DFT results

[PBE+D3(BJ)] Ag1 Hg1 Na1 Te2 in P-4m2: formation energy = -0.22 eV/atom
[r2SCAN] Fe1 Nb1 O6 Sn2 in P4/mmm (remark: doubtful: it includes the strain energy of another functional's geometry): formation energy = -1.79 eV/atom
[SCAN] Nb2FeCo3 in P63/mmc (remark: doubtful: it includes the strain energy of another functional's geometry): formation energy = -0.11 eV/atom
[PBEsol] Hf2 Nb1 Si4 Ti1 in Pmmm: formation energy = -0.52 eV/atom
[PBE] Co3 Rh1 in Cmc21: formation energy = 0.03 eV/atom
[MACE-MPA-0+D3(BJ) (machine-learned potential)] O6 Pb1 Sr2 Ti1 in I4/m: formation energy = -2.65 eV/atom
[MACE-MPA-0 (machine-learned potential)] Mg2 N2 Ni3 Pd3 in P4mm (remark: doubtful: it relaxed to a cell whose proportions differ from the given one's by over 8%): formation energy = -0.16 eV/atom
[PBEsol] ordered Ta0.5Nb0.5N in Imm2: formation energy = -1.37 eV/atom
[MACE-MPA-0 (machine-learned potential)] yttrium monoaluminate (YAlO3) in R-3c, initially R3c: formation energy = -3.43 eV/atom; vs measured: YAlO3 (perovskite, Pnma): formation enthalpy = -1813.4 kJ/mol (298 K)
[PET-OMAD-S (machine-learned potential)] Hf2 N4 Zr1 in R3m: formation energy = -1.75 eV/atom
[PBEsol] Ba2 Bi1 O6 Ta1 in C2/m: formation energy = -2.62 eV/atom
[PET-OMat-S (machine-learned potential)] Sn1 Te4 V1 in P-3m1 (remark: doubtful: it includes the strain energy of another functional's geometry): formation energy = -0.14 eV/atom
[LDA] Mg3SSe2 in Imm2: formation energy = -1.26 eV/atom
[PBE] Nb1 O6 Pb2 Sn1 in I4mm (remark: doubtful: it includes the strain energy of another functional's geometry): formation energy = -1.76 eV/atom
[PET-MAD-S 1.6 (machine-learned potential)] N3 Nb1 V2 in P-6m2: formation energy = -1.33 eV/atom
[PBEsol] O7 Pb3 Zr2 in I4/mmm: formation energy = -2.22 eV/atom